Calculations on GaAl2P2N (Cm, #8) with PBEsol yield a crystal density of 3.350 g cm⁻³, an average distance from each atom to its closest neighbor of 2.073 Å, an a of 12.02 Å, a unit cell dimension b of 3.591 Å, a c-axis lattice parameter of 5.047 Å and an angle between the a and c axes of the conventional cell of 114.7 degrees.